Calculated properties

- orthorhombic Co4Ni3(100) surface in Immm, orthorhombic, 6.1 Å thick film: MEAM (force field) surface energy per unit area 2.03 J m-2
- alpha-MoO3 in Pnma, Li substituting for Mo, 12.5% Li: rVV10 (remark: doubtful) calculated maximum bandgap in the neighbourhood of the Fermi energy 0.415 eV; vs measured: undoped MoO3 (Pnma): band gap = 2.9 eV (crystalline)
- trigonal GaAlAs2(11-20) surface in P-3m1, trigonal, 7.5 Å thick film: GGA-PBEsol electron work function 5.41 eV
- monoclinic Na4MgGe2Se6 in C2, monoclinic, Ca_Na defect (site 4 of 4), on 1 of 8 sublattice sites: MS-PBEl calculated maximum bandgap in the neighbourhood of the Fermi energy 1.956 eV, calculated ε(lowest unoccupied) − ε(highest occupied) 0.000 eV; vs measured: undoped Na4MgGe2Se6 (C2): band gap = 2.53 eV